compound  space group  system  theory  result
trigonal NbHf2Se3Te3  P3m1  +2% biaxial strain parallel to (0001), zero out-of-plane strain  rev-vdW-DF2  computed band gap 0.00 eV
monoclinic ordered Sr0.5Ca0.5P2  C2  -  vdW-DF3-opt1  energy of formation -0.72 eV/atom